First-principles data

reaction TaCl<sub>5</sub>(NH<sub>3</sub>)(g) + e⁻ → TaCl<sub>4</sub>(NH<sub>3</sub>)(g) + Cl⁻(g) by PBE0-D3(BJ)//ωB97X-D3(BJ) (remark: not checked against measurements) → thermodynamic energy threshold E<sub>thr</sub> at 0 K 0.24 eV
WF<sub>6</sub> + HCOOH → W(HCOO)F<sub>5</sub> + HF (gas-phase protonolysis) by PW6B95-D3(BJ)//ωB97X-D3(BJ) (ωB97X-V for some structures) (remark: the same calculation in ωB97M-V missed its lab check on activation energies) → singlet TS enthalpy relative to isolated reactants (T = 298 K) 55.8 kJ/mol
thermal ALD of RuAl on Al-terminated RuAl(100) from RuCp2, then Al(CH3CH(CH2)CH3)3, doses: 10 Pa for 2 s then 100 Pa for 10 s, with 5 s purges by a mean-field microkinetic model on rev-vdW-DF2 (worse than guessing on published processes) (remark: this model missed its lab check; the model has no sink for the precursor's carbon, so any that stays limits growth; the cycles deposit an excess of the co-reactant's metal; the co-reactant alone keeps depositing its own metal) → net Al loading per cycle at T = 400 °C 6.8e+06 atoms/nm², net Ru loading per cycle at T = 400 °C 0.14 atoms/nm²
gaseous AlMe3(NHMe2), name: (dimethylamine)trimethylaluminium by binary-encounter-Bethe (BEB) theory on Hartree-Fock orbitals with an ωB97M-V threshold (remark: not checked against measurements) → total ionisation cross section σ<sub>ion</sub> for 10 eV electrons 0.431 Å², total ionisation cross section σ<sub>ion</sub> for 12 eV electrons 1.23 Å², total ionisation cross section σ<sub>ion</sub> for 15 eV electrons 3.12 Å², total ionisation cross section σ<sub>ion</sub> for 20 eV electrons 7.73 Å², total ionisation cross section σ<sub>ion</sub> for 30 eV electrons 14.3 Å², total ionisation cross section σ<sub>ion</sub> for 50 eV electrons 19.6 Å²
metallic silver (Ag) (Fm-3m, cubic), free-standing wire, 0.46 nm across and running along [100],, periodic cell containing 4 atoms by r2SCAN meta-GGA → average bond length change upon relaxation from the ideal cut -3.6 %, largest center-to-center distance between atoms across the nanowire 2.7 Å
the bcc Mo(110) / 1 atomic plane of bcc Ta(110) / bcc Mo(110) junction, listed from the bottom up, strained by up to 3.1%, close-packed rows parallel by LAK + Landauer transport (remark: the same calculation in r2SCAN missed its lab check on sharp joins of pure metals; an idealized interface) → specific resistance 0.501 fΩ m², average electron reflection coefficient 35.2 %, Landauer conductance per unit cross-sectional area 0.7012 ×10¹⁵ S/m²
Ta3N5 (Cmcm), interstitial Co, in the growth that favours it most, with chemical potentials relative to the elements of 0 eV for Co by r2SCAN with HSE06 band edges (remark: a lower state may be missing; not checked against measurements) → midgap formation energy 0.23 eV
copper (Cu), O interstitial migration, path: the lowest for long-range travel by DFT (PBEsol) (remark: this method missed its lab check) → E<sub>m</sub>(ΔV/V<sub>0</sub> = -1.5%, hydrostatic strain) 0.617 eV, E<sub>m</sub>(ΔV/V<sub>0</sub> = +1.5%, hydrostatic strain) 0.564 eV, minimum hopping barrier among orientations at ε<sub>biaxial</sub> = -2% in the (111) plane 0.541 eV, minimum hopping barrier among orientations at ε<sub>biaxial</sub> = +2% in the (111) plane 0.363 eV, activation energy for migration in the most favorable orientation, uniaxially stressed along [100] to -1% strain 0.591 eV, activation energy for migration in the most favorable orientation, uniaxially stressed along [100] to +1% strain 0.585 eV
(0001) face of wurtzite-structure ZnO after hydroxylation, carrying 5.6 OH bridges per nm², surface O atom (bonded to H and 2 Zn; accepting an H bond from O, donating an H bond to O; 0.3 Å above the adsorbate-free surface's top heavy atom) beside reacted acetic acid (split into C2H3O2 (on Zn) and H (on O)), surface coverage 0.92 nm⁻² by r2SCAN+rVV10 (remark: the slab has an unscreened polarization field; other products may be lower) → O–H bond length 0.96 Å, min. O-Zn bond distance 2.07 Å, largest bonded O–Zn distance 2.09 Å, H···O hydrogen-bond length (as donor) 2.19 Å, H···A distance as acceptor A in O–H···A 1.79 Å
reaction cyclo[CH2CH2CH2CH2CH2CH]* → cyclo[CH2CH2CH2CH2CHCH]* + H* on Mo/N-terminated β-Mo2N(001) by rev-vdW-DF2 (remark: this method missed its lab check) → forward barrier E<sub>a</sub>,fwd, referenced to the adsorbed reactant 0.48 eV
the gas-phase dissociative ionization e⁻ + ZrCl3(NC4H8) → ZrCl2(NC4H8)⁺ + Cl + 2 e⁻, ligand: pyrrolidino by PBE0-D3(BJ)//ωB97X-D3(BJ) (remark: not checked against measurements) → thermodynamic energy threshold E<sub>thr</sub> at 0 K 11.62 eV
gas-phase reaction TaO(OiPr)3 → Ta(O)H(OiPr)2 + Me2CO by r2SCAN-D4//PBE0-D3(BJ) (remark: not checked against measurements; the saddle lies below the separated products) → one-step enthalpy of the transition state relative to the reactants at 298 K 179.9 kJ/mol